Computed values

We ran SCAN on PtNi3GeSi3 in Pm and found that its density of states within about 0.2 eV of the Fermi level is 0.278 states/eV per atom.
We ran MACE-MPA-0 (machine-learned potential) on Hf₂GeSiO₈ in Pm, monoclinic and found that its bulk modulus is 210 GPa.
When Ga₄TeSe₂S in P3m1, trigonal is calculated with PET-OMat-S+D3(BJ) (machine-learned potential), the lowest optical phonon at the zone centre (negative if imaginary) is 13.57 cm⁻¹.
We ran DFT (PBE) on La₂TiFeO₆ in R3̄, rhombohedral ((0001) plane strained biaxially by -2%) and found that its magnetic moment is 0.40 μB per atom.
We ran PBE+D3(BJ) on ordered W₀.₂₅Mo₀.₇₅S₂ in P6̄m2, hexagonal ((0001) plane strained biaxially by -1%) and found that its energy relative to the unstrained cell is 3.174 meV/atom and its mean in-plane stress, positive in tension is -2.982 GPa.
When ordered W₀.₂₅Mo₀.₇₅ in P2/m, monoclinic (+3% axial strain in the [100] direction) is calculated with SCAN, the density of states within about 0.2 eV of the Fermi level is 0.516 states/eV per atom and the mean Fermi velocity is 7.704 10⁵ m/s.
We ran r2SCAN meta-GGA on ZrTiNb₄N₆ in C2, monoclinic (under an applied pressure of 6 GPa) and found that its density of states within about 0.4 eV of the Fermi level is 0.352 states/eV per atom.
We ran optB88-vdW on ordered AlTe₀.₅Se₀.₅ in R3m, rhombohedral and found that its bulk modulus is 33 GPa.
We ran r2SCAN meta-GGA on Cd2HfZrO6 in Fm-3m (remark: without LO-TO splitting) and found that its highest zone-center phonon is 915 cm⁻¹.
When HgBa₂CuO₄ in P4/mmm, tetragonal is calculated with DFT-LDA, the density of states within about 0.2 eV of the Fermi level is 0.096 states/eV per atom.
We ran DFT (PBE) on Pb₂NCl in R3̄m, rhombohedral (under an applied pressure of 1 GPa) and found that its change in volume is -1.805 %.
We ran PBE+D3(BJ) on CdHgSeTe in P3m1, trigonal and found that its volume is 32.4 Å³ per atom.